NbWS4 [Pmmn], free-standing 2D crystal, 1-layer-thick film / PBE (remark: doubtful: it includes the strain energy of another functional's geometry) / enthalpy of formation -1.0 eV atom⁻¹
TaNb7N8 [Pmm2] / SevenNet-l3i5 (machine-learned potential) / enthalpy of formation -1.1 eV atom⁻¹
Pt2NiCuAl4 [Amm2] / r2SCAN / cell volume per atom 13 Å³ per atom
HfTiZr2O8 [C222] / PBEsol / cell volume per atom 13 Å³ per atom
ZrTi3Nb2N6 [P4/mmm], C atom occupying a N lattice site (next to 6 Ti), doped with 8.33% carbon / PBEsol / D(E) averaged from about 0.4 eV below to about 0.4 eV above EF 0.429 states/eV per atom
LiCaP [P-62m] / PBEsol / a 6.903 Å / c lattice constant 4.104 Å / crystallographic density Dx 2.294 g/cm^3 / average nearest-neighbor distance 2.735 Å / shortest interatomic distance 2.621 Å
MoSTe [P-3m1] / PET-MAD-S 1.6+D3(BJ) (machine-learned potential) / cell volume per atom 22 Å³ per atom
Ge2CO2 [I-4m2], Cl atom occupying an O lattice site, biaxially strained by -0.5% in the ordered crystal's own (001) plane, 1 out of 10 / LDA / computed maximum gap around the Fermi energy 1.359 eV / computed energy of the lowest unoccupied state relative to the highest occupied state 0.000 eV